First-principles data

Sc5Co4Ge in P4/mmm by PET-OMat-S (machine-learned potential) -> volume per atom 16.0 Å³/atom